Hf$_3$Fe$_3$PbGe$_2$ (#189) by SevenNet-0 (machine-learned potential) => formation energy per atom -0.34 eV atom⁻¹
Sc$_2$V (#187) by DFT-PBEsol => formation energy per atom 0.26 eV atom⁻¹